Simulation summary

DFT (r2SCAN) run on YbOs2Al10 [No. 63], osmium-189 Mössbauer spectra finished: isomer shift against a source of ¹⁸⁹Ir (Os) = 0.06 mm/s, quadrupole coupling (Os) = 5.06 mm/s, field gradient Vzz (Os) = 7.10 ×10²¹ V/m², field gradient's asymmetry (Os) = 0.27
r2SCAN+rVV10 run on YAuSnTe3 [No. 11], gold-197 Mössbauer spectra finished: quadrupole splitting (Au) = -0.88 mm/s, field gradient Vzz (Au) = -7.70 ×10²¹ V/m², field gradient's asymmetry (Au) = 0.70
DFT (r2SCAN) run on Ta2Ni3Pt2 [No. 12] finished: field gradient's asymmetry (Ta) = 0.20, field gradient Vzz (Pt) = -8.92 ×10²¹ V/m², field gradient's asymmetry (Pt) = 0.55
DFT (r2SCAN) run on MgPd4Pt2 [No. 12] finished: field gradient Vzz (Pt) = -3.25 ×10²¹ V/m², field gradient's asymmetry (Pt) = 0.17
r2SCAN + SOC run on V13Fe3 [Amm2] finished: magnetic anisotropy constant = 0.012 MJ/m³, magnetic anisotropy energy = 0.0022 meV per magnetic atom
r2SCAN+rVV10 run on KRuCl4 [No. 2] finished: hole mass (along [1−10]) = 6.4 m_e, hole mass (at 6° from [110]) = 14 m_e
r2SCAN+rVV10 with HSE06 band edges run on Ba2OTe [No. 129], La atom occupying a Ba lattice site, Wyck. 2a, frac. coords. 0.75 0.25 0, most defect-favoring growth limit (remark: further charges may be stable) finished: formation energy with Fermi level in mid gap = -1.22 eV
DFT (r2SCAN) run on BaCa2MgCu [P4/mmm] finished: field gradient Vzz (Ca) = -4.33 ×10²¹ V/m², field gradient's asymmetry (Ca) = 0.08, quadrupole coupling size (Ca) = 4.28 MHz, highest NQR line (Ca) = 0.916 MHz
r2SCAN with HSE06 band edges run on Mg2V2O7 [P-1], Li on Mg's site, site 2i at 0.01 0.29 0.08 (remark: further charges may be stable) finished: transition level above valence band (+3/+2) = 0.19 eV, transition level above valence band (+2/-1) = 1.20 eV, transition level below conduction band (+2/-1) = 3.12 eV
DFT (r2SCAN) run on Ag4AuZn3 [No. 25] finished: field gradient Vzz (Au) = 3.34 ×10²¹ V/m², field gradient's asymmetry (Au) = 0.39, quadrupole coupling size (Au) = 44.2 MHz, highest NQR line (Au) = 22.6 MHz
DFT (r2SCAN) run on Ru3IrGa4 [Pmmm] finished: field gradient Vzz (Ir) = 8.45 ×10²¹ V/m², field gradient's asymmetry (Ir) = 0.21, quadrupole coupling size (Ir) = 167 MHz, highest NQR line (Ir) = 84.0 MHz
r2SCAN with HSE06 band edges run on rock salt CaS [No. 225], N atom occupying a S lattice site, in the growth limit that most favours this defect (remark: further charges may be stable) finished: formation energy with Fermi level at valence band top (charge +3) = 0.46 eV
r2SCAN + SOC run on Fe8Cu [I4/mmm] finished: magnetic anisotropy constant = -0.29 MJ/m³, magnetic anisotropy energy = -0.024 meV per magnetic atom
r2SCAN+rVV10 shifted to the HSE06 gap run on Na2NbI6 [No. 148] finished: onset of direct absorption at 10 per μm = 2.37 eV
r2SCAN + SOC run on Sc3FeCo8 [R3m] finished: magnetic anisotropy constant = -0.18 MJ/m³, magnetic anisotropy energy = -0.020 meV per magnetic atom
DFT (r2SCAN) run on Co–B metallic glass (80 at.% Co and 20 at.% B) (remark: a learned potential made the glass) finished: Young's modulus = 157.916 GPa
hybrid DFT (HSE06) run on a-Si–N–O (40 at.% Si, 40 at.% N and 20 at.% O), Co atom occupying a Si site, average over sites (remark: this method missed its lab check in oxides; a learned potential made the glass) finished: vertical level above valence band (charge +1 to 0) = 1.40 eV, vertical level below conduction band (charge +1 to 0) = 3.38 eV, vertical level above valence band (charge 0 to -1) = 2.29 eV, vertical level below conduction band (charge 0 to -1) = 2.49 eV
r2SCAN + SOC run on orthorhombic KMnF3 [No. 62] finished: orbital moments (spins along [−0.03 1 −0.02], Mn) = 0.002 μB, orbital moments (spins along [0 0.01 1], Mn) = 0.002 μB
r2SCAN + SOC run on Mn5Ru6Ge [No. 65] finished: magnetic anisotropy constant = 0.030 MJ/m³, magnetic anisotropy energy = 0.0061 meV per magnetic atom
r2SCAN+rVV10 run on tetragonal InGaP2(100) [zincblende (110)] on top of orthorhombic Sr2In2O5(100) finished: work of separation = 1.47 J/m², interface dipole = 2.07 eV
DFT (r2SCAN) run on AgRhIO6 [No. 163] finished: Curie temperature = 97 K, spin wave stiffness = 164 meV Å², exchange stiffness = 0.55 pJ/m
r2SCAN + SOC run on Ti3MoCo2 [No. 123] finished: magnetic anisotropy constant = 0.062 MJ/m³, magnetic anisotropy energy = 0.016 meV per magnetic atom
DFT (r2SCAN) run on MgRh2IrO6 [No. 146] finished: sizes of spin moments (with spin-orbit coupling, Ir) = 0.28 μB
r2SCAN with HSE06 band edges run on Hf3ZrO8 [No. 1], Nb atom occupying a Hf lattice site, at (0, 0.5, 0.44), Wyckoff 1a finished: transition level above valence band (+1/0) = 3.96 eV, transition level below conduction band (+1/0) = 1.82 eV, transition level above valence band (0/-1) = 4.37 eV, transition level below conduction band (0/-1) = 1.41 eV